Simulation summary

1. YAl3N4 in No. 8, point defect Br_N, chemically ordered alloy, 2a site, 4 Al neighbors, mean bond length 2.02 Å: DD-RSH-CAM distance from the Br atom to its nearest neighbour, Al (charge +2) 2.51 Å, displacement of the Br atom from the lattice site (charge +2) 0.09 Å, distance from the Br atom to its nearest neighbour, Al (charge +1) 2.62 Å, displacement of the Br atom from the lattice site (charge +1) 0.08 Å, distance from the Br atom to its nearest neighbour, Al (charge 0) 2.63 Å, displacement of the Br atom from the lattice site (charge 0) 0.09 Å